{"formula": "clean Ru(0001)", "case": "surface Ru atom (bonded to H and 9 Ru, and to C of the adsorbate; 0.2 Å above the adsorbate-free surface's top heavy atom) beside the adsorbed product of the step C5H5* → C5H4* + H* (earlier: Cp is adsorbed alone), coverage 0.99 per nm²", "xc": "r2SCAN on r2SCAN+rVV10 geometries", "remark": "the product may have lower forms", "atoms-in-molecules (AIM) charge on Ru in the ground state [e]": 0.17, "Bader atomic charge q(Ru) in the core-hole final state, hole charge counted [e]": -0.14}